First-principles data

La₂YRh₄Ge₃ (P-4m2) by r²SCAN => L* 76, color coordinate a* -4, b* coordinate in CIELAB colour space 5, metric chroma C*_ab 6
Y3Mg3IrCuGa (P-6) by r²SCAN => shear elastic modulus 31.7 GPa, Young's modulus E 82.5 GPa, Poisson's coefficient ν 0.30, mass per unit volume 5.68 g/cm³, incompressibility K 69.1 GPa, universal anisotropy factor A_U 0.89
Sr₁₆Mn₈O₂₉ (P1) by r²SCAN+U => formation enthalpy -2.8 eV/atom
Ta₂Mo₂O₁₁ (R-3m) by r²SCAN+rVV10 => ∂E_g/∂p 19.2 meV/GPa, calculated change in band gap per unit volumetric strain -0.72 eV, calculated rate of change of the minimum vertical gap with the natural logarithm of volume -0.84 eV, incompressibility K 37.3 GPa
BaMg₅As₄ (P-3m1) by r²SCAN => V/N 24 A^3/atom
Fe₃SnGe₂ (P6/mmm) by r²SCAN => ⟨q_Bader⟩(Fe) 0.11 e, ⟨q_Bader⟩(Sn) 0.12 e, ⟨q_Bader⟩(Ge) -0.23 e
VRhIr₂ (Cmcm) by r²SCAN => N(E_F) including spin-orbit coupling 0.42 per eV per atom, E_coh with spin-orbit coupling 6.18 eV/atom
InAl₂F₉ (P321) by r²SCAN => in-plane (ab) hole effective mass 7.4 m_0, effective hole mass along the crystallographic c axis 4.7 m_0
RbFeTiS₃ (Cmcm) by r²SCAN => formation enthalpy -1.3 eV/atom
LaAgPb (P63mc) by r²SCAN => formation enthalpy -0.6 eV/atom
LaCrRuO₆ (P-1) by r²SCAN+U => formation enthalpy -2.3 eV/atom
Hg₂(CN₂)Cl₂ (P2₁/c) by r²SCAN => Hg 5d electron count per atom (filled states) 9.8, mean energy of the filled mercury 5d states measured from the valence band edge -5.65 eV, C 2p electron count per atom (filled states) 1.9, mean energy of the filled carbon 2p states measured from the valence band edge -4.69 eV, N 2p electron count per atom (filled states) 4.0, mean energy of the filled nitrogen 2p states measured from the valence band edge -3.92 eV